* TlC3ON3 (C2/c): r²SCAN hole eff. mass (7° from bc-plane normal) 0.96 mₑ, hole effective mass along [010] 14 mₑ, hole effective mass at 7 degrees from the crystallographic c direction 16 mₑ
* TlAc2CoO6 (#99): r²SCAN+U basal-plane hole effective mass 1.3 mₑ, hole effective mass along the c axis 24 mₑ
* K3ErSi3O8(OH)2 (#62): r²SCAN hole effective mass along the c axis 4.7 mₑ
* C12H13BF2O4 (#2): r²SCAN+rVV10 hole eff. mass (6° from [1−10]) 9.6 mₑ
* Cs2MgH4 (#139): r²SCAN basal-plane hole effective mass 1.3 mₑ, hole effective mass along the c axis 1.1 mₑ
* Ac3CoO6 (Cmc21): r²SCAN+U hole effective mass along the c axis 3.9 mₑ, hole effective mass along [010] 7.8 mₑ, hole effective mass along the a axis 19 mₑ
* BaNb2O6 (C2221): r²SCAN hole effective mass along the a axis 4.6 mₑ, hole effective mass along the c axis 4.8 mₑ, hole effective mass along [010] 17 mₑ
* Na2Lu2B2TeO10 (#14): r²SCAN hole effective mass at 7° from the a axis 10 mₑ, hole effective mass along [010] 32 mₑ, hole effective mass at 7 degrees from the direction perpendicular to the ab plane 38 mₑ
* Na2HgTe2 (#72): r²SCAN+rVV10 hole effective mass along the c axis 0.44 mₑ, hole effective mass along [010] 0.78 mₑ, hole effective mass along the a axis 1.1 mₑ
* C14H13NO3S (#2): r²SCAN+rVV10 hole effective mass at 8° from the a axis 16 mₑ, effective mass of holes at 8° to the ac-plane normal 19 mₑ
* ZnCoF5 (#2): r²SCAN+U hole eff. mass (15° from [1−11]) 0.97 mₑ, hole eff. mass (23° from [110]) 4.6 mₑ, hole eff. mass (15° from [10−1]) 17 mₑ
* C16H18O2 (#43): r²SCAN+rVV10 hole effective mass along the a axis 5.0 mₑ, hole effective mass along [010] 12 mₑ, hole effective mass along the c axis 12 mₑ